DFT results

Crystal, Symmetry, Case, Method, Separation of the ruthenium–aluminum neighbours most extended by the load at 0% applied tensile strain [Å], Separation of the ruthenium–aluminum neighbours most extended by the load at 1% applied tensile strain [Å], Separation of the ruthenium–aluminum neighbours most extended by the load at 2.5% applied tensile strain [Å], Separation of the ruthenium–aluminum neighbours most extended by the load at 5% applied tensile strain [Å], Separation of the ruthenium–aluminum neighbours most extended by the load at 7.5% applied tensile strain [Å]
Ru2Al3, I4/mmm, "Os2Al3-type structure, in tension along [110], other stresses relaxed", r²SCAN, 2.512, 2.529, 2.555, 2.600, 2.647